Simulation summary

With PBE, we obtain for a neutral Ge vacancy in GePb2 in I-4m2 (30-atom cell) an electronic density of states near the Fermi level (within about 0.4 eV) of 0.398 states/eV per atom.